Within r2SCAN, La8RhAg2 (space group C2/m) is found to have a real part ε_1 of the complex permittivity for 633 nm light of -11 and an imaginary part of the dielectric constant at a wavelength of 633 nm of 21.

Ba2RhSb (space group Amm2) was studied in r2SCAN+rVV10, where its real part ε_1 of the complex permittivity for 633 nm light equals 1.5 and its imaginary part of the dielectric constant at a wavelength of 633 nm equals 15.